According to DD-RSH-CAM, a Cr-for-Nb substitution ($\mathrm{Cr_{Nb}}$) in ferroelectric LiNbO$_{3}$ in R3c, rhombohedral (remark: less sure for a partly filled d or f shell; a charge may not be stable; this method missed its lab check) has a (+1/0) defect level above the top of the valence band of 1.67 eV, a (+1/0) defect level below the bottom of the conduction band of 4.62 eV, a (0/-1) defect level above the top of the valence band of 1.86 eV, a (0/-1) defect level below the bottom of the conduction band of 4.43 eV, a (-1/-2) defect level above the top of the valence band of 2.17 eV and a (-1/-2) defect level below the bottom of the conduction band of 4.12 eV.
At the DD-r2SCAN level, Al on Si's site next to In on Si's site in diamond cubic Si in Fd-3m (in its lowest form at each charge) (remark: the pair may not be bound) shows a (-1/-2) defect level above the top of the valence band of 1.12 eV, a rate of change with pressure of E$_{T}$ − E$_{V}$ for the (-1/-2) level of -2 meV/GPa and a pressure coefficient of E$_{C}$ − ε(-1/-2) of -15 meV/GPa.
At the r2SCAN+rVV10+SOC level, a vacancy of Zr in free-standing monolayer 1T-ZrSe2 (remark: one charge is never the lowest in HSE06 (negative U); such values missed their lab check) shows a (0/-1) defect level above the top of the valence band of 0.68 eV, a (0/-1) defect level below the bottom of the conduction band of 0.00 eV, a (0/-1) charge transition level relative to the vacuum level of -5.15 eV, a (-1/-2) defect level above the top of the valence band of 0.40 eV, a (-1/-2) defect level below the bottom of the conduction band of 0.28 eV and a (-1/-2) charge transition level relative to the vacuum level of -5.43 eV.
At the DD-RSH-CAM level, P on O's site in anatase TiO2 in I41/amd (remark: an unsure finite-size correction; this method missed its lab check) shows a (+7/+5) defect level above the top of the valence band of 3.95 eV and a (+7/+5) defect level below the bottom of the conduction band of 0.71 eV.
At the HSE06 level, Nb-for-Se substitution in a freestanding 2H-phase WSe$_{2}$ monolayer (remark: such values missed their lab check) shows a (+1/0) defect level above the top of the valence band of 0.78 eV, a (+1/0) defect level below the bottom of the conduction band of 1.29 eV and a (+1/0) charge transition level relative to the vacuum level of -4.69 eV.
At the HSEsol level, Pb on Hf's site in monoclinic HfO2 in P21/c (in its lowest form at each charge) (remark: not checked against measurements) shows a (+1/0) defect level above the top of the valence band of 0.21 eV, a rate of change with pressure of E$_{T}$ − E$_{V}$ for the (+1/0) level of -1 meV/GPa and a pressure coefficient of E$_{C}$ − ε(+1/0) of 12 meV/GPa.
According to HSE06, Cu on B's site in free-standing monolayer h-BN (remark: such values missed their lab check) has a (0/-1) defect level above the top of the valence band of 2.85 eV and a (0/-1) charge transition level relative to the vacuum level of -3.72 eV.
At the DD-RSH-CAM level, B at an interstitial site ($\mathrm{B_{i}}$) in triclinic ordered Hf$_{0.5}$Zr$_{0.5}$O$_{2}$ in P$\bar{1}$, triclinic (ordered alloy) (remark: a lower state may be missing; this method missed its lab check) shows a (+3/+1) defect level above the top of the valence band of 4.67 eV and a (+3/+1) defect level below the bottom of the conduction band of 1.84 eV.
According to DD-r2SCAN, a N interstitial ($\mathrm{N_{i}}$) in beta-Si$_{3}$N$_{4}$ in P6$_{3}$/m, hexagonal (total magnetic moment 1 μB for q = -2 and 0 μB for q = -3, metastable configuration at q = -2) (remark: one charge is never the lowest (negative U); an unsure charge correction) has a (-2/-3) defect level above the top of the valence band of 2.67 eV and a (-2/-3) defect level below the bottom of the conduction band of 4.28 eV.
At the HSE06 level, a Si-for-N substitution ($\mathrm{Si_{N}}$) in wurtzite AlN in P6$_{3}$mc, hexagonal (spin magnetic moments of 3 and 2 μB in charge states +2 and +1, respectively) (remark: the spin is unsure) shows a (+2/+1) defect level above the top of the valence band of 1.66 eV and a (+2/+1) defect level below the bottom of the conduction band of 3.93 eV.
At the DD-RSH-CAM level, interstitial Ta in 2H-WS2 in P63/mmc (remark: a lower state may be missing; spin-orbit coupling matters here, and is left out; less sure for a partly filled d or f shell; this method missed its lab check) shows a (+2/0) defect level above the top of the valence band of 1.20 eV, a (+2/0) defect level below the bottom of the conduction band of 0.42 eV, a (0/-1) defect level above the top of the valence band of 1.49 eV and a (0/-1) defect level below the bottom of the conduction band of 0.13 eV.
At the r2SCAN level, O at an interstitial site ($\mathrm{O_{i}}$) in 4H-SiC (most favourable atomic arrangement for each defect charge) (remark: not checked against measurements) shows a (0/-2) defect level above the top of the valence band of 2.01 eV, a rate of change with pressure of E$_{T}$ − E$_{V}$ for the (0/-2) level of 1 meV/GPa and a pressure coefficient of E$_{C}$ − ε(0/-2) of 2 meV/GPa.